Crystal  Space group  Case  Theory  Remark  Result
Ta7ZrC8  I4/mmm, tetragonal  +2.4% equibiaxial strain in (001), other strain components zero  MACE-MPA-0 (machine-learned potential)  -  E_strained − E_unstrained 34.28 meV/atom; mean in-plane stress σ_∥ (positive = tensile) 18.87 GPa
Al4Ga3PAs6  Cm, monoclinic  under biaxial strain of +2% in the (100) plane  GFN1-xTB (tight binding)  -  E_strained − E_unstrained 6.717 meV/atom; mean in-plane stress σ_∥ (positive = tensile) 2.315 GPa
ordered Ga0.5Al1.5O3  R3, rhombohedral  under biaxial strain of +0.75% in the (0001) plane  LDA  -  E_strained − E_unstrained 1.652 meV/atom; mean in-plane stress σ_∥ (positive = tensile) 4.163 GPa
AlGa2P3  P3m1, trigonal  ε_[1-100] = +1.2%, uniaxial  PBE  -  E_strained − E_unstrained 1.208 meV/atom; applied uniaxial stress (σ > 0 for tension) 1.527 GPa
Ti4VCN4  R3m  -0.75% biaxial strain in the (0001) plane  SevenNet-l3i5 (machine-learned potential)  -  E_strained − E_unstrained 1.402 meV/atom; mean in-plane stress σ_∥ (positive = tensile) -3.154 GPa
ZrO2  P4_2/nmc, tetragonal  +3.38% shear deformation between [110] and [001]  PBEsol  -  E_strained − E_unstrained 1.272 meV/atom; shear stress 1.089 GPa
Fe2WMoO8  P2  -1.6% biaxial strain in the (010) plane  PET-OMat-S (machine-learned potential)  -  E_strained − E_unstrained 3.850 meV/atom; mean in-plane stress σ_∥ (positive = tensile) -3.266 GPa
ordered Si0.5Ge0.25Sn0.25  Pmm2, orthorhombic  +3% [001] uniaxial strain, lateral dimensions fixed  PET-OMAD-S (machine-learned potential)  -  E_strained − E_unstrained 6.185 meV/atom; applied uniaxial stress (σ > 0 for tension) 2.761 GPa
SiO2  P6222  -1.2% uniaxial strain along [1-100]  non-SCC DFTB (tight binding)  -  E_strained − E_unstrained 0.713 meV/atom; applied uniaxial stress (σ > 0 for tension) -1.450 GPa
Sb2SeTe2  -  2D sheet, ε_biax = +1% in plane  PET-MAD-S 1.6+D3(BJ) (machine-learned potential)  -  E_strained − E_unstrained 1.501 meV/atom; average in-plane stress (tensile positive) 0.764 N/m
ordered Zn0.5Hg0.5Te  R3m, rhombohedral  under biaxial strain of +2% in the (0001) plane  r2SCAN+SOC  -  E_strained − E_unstrained 6.372 meV/atom; mean in-plane stress σ_∥ (positive = tensile) 1.563 GPa
Al2Y5LaO12  Cm, monoclinic  +3.38% shear deformation between [001] and [010]  PET-MAD-S 1.6 (machine-learned potential)  -  E_strained − E_unstrained 2.698 meV/atom; shear stress 1.892 GPa
ordered In0.25Ga0.75Sb  Pmm2, orthorhombic  +3.6% shear deformation between [001] and [100]  PBE+D3  -  E_strained − E_unstrained 4.110 meV/atom; shear stress 1.203 GPa
Ni3PtGeSi3  Pm, monoclinic  ε_[100] = -3%, uniaxial  SevenNet-l3i5 (machine-learned potential)  -  E_strained − E_unstrained 4.110 meV/atom; applied uniaxial stress (σ > 0 for tension) -3.433 GPa
TiZr4HfN6  Cm, monoclinic  under biaxial strain of -3.6% in the (100) plane  MACE-MPA-0 (machine-learned potential)  -  E_strained − E_unstrained 47.51 meV/atom; mean in-plane stress σ_∥ (positive = tensile) -19.38 GPa
ordered Zr0.5Ti0.5O2  I-4m2, tetragonal  ε_[110] = -0.5%, uniaxial  SevenNet-l3i5 (machine-learned potential)  -  E_strained − E_unstrained 0.122 meV/atom; applied uniaxial stress (σ > 0 for tension) -0.579 GPa
ordered PbSe0.5Te0.5  R-3m, rhombohedral  +2% equibiaxial strain in (0001), other strain components zero  PBEsol  -  E_strained − E_unstrained 7.930 meV/atom; mean in-plane stress σ_∥ (positive = tensile) 2.003 GPa
ZnCdMgO3  Cm, monoclinic  under biaxial strain of -1.5% in the (001) plane  SevenNet-l3i5 (machine-learned potential)  -  E_strained − E_unstrained 2.680 meV/atom; mean in-plane stress σ_∥ (positive = tensile) -2.103 GPa
WMo3SSe7  -  sheet, -2% biaxial strain in its plane  Stillinger-Weber (force field)  -  E_strained − E_unstrained 11.24 meV/atom; average in-plane stress (tensile positive) -3.017 N/m
B2AlP2As  P3m1, trigonal  ε_[0001] = +2.4%, uniaxial  TPSS  -  E_strained − E_unstrained 7.331 meV/atom; applied uniaxial stress (σ > 0 for tension) 6.367 GPa
C  -  2D sheet, uniaxial strain ε_yy = +0.5%, y in-plane and ⊥ shortest lattice vector  AIREBO (force field)  -  E_strained − E_unstrained 0.575 meV/atom; uniaxial membrane stress (negative in compression) 1.486 N/m
CdHgS2  R3m  -0.5% uniaxial strain along [11-20]  PBE  -  E_strained − E_unstrained 0.098 meV/atom; applied uniaxial stress (σ > 0 for tension) -0.235 GPa
TaSiC2  Pm  -2% biaxial strain in the (001) plane  LDA  doubtful  E_strained − E_unstrained 13.52 meV/atom
AlInCu2O4  P-3m1, trigonal  ε_[1-100] = +3.6%, uniaxial  r²SCAN  -  E_strained − E_unstrained 6.998 meV/atom; applied uniaxial stress (σ > 0 for tension) 5.130 GPa